Calculated properties

We ran HSE06 on Heusler TiCu2Al and found that its near-Fermi-level density of states (DOS, window half-width ≈ 0.4 eV) is 0.281 states/eV per atom.

We ran HSE06 on a neutral Mo antisite on the Nb site (Mo_Nb) (site 4 of 5) in tetragonal TaNb14Mo (P4/mmm, No. 123) (32-atom cell) and found that its near-Fermi-level density of states (DOS, window half-width ≈ 0.4 eV) is 1.085 states/eV per atom.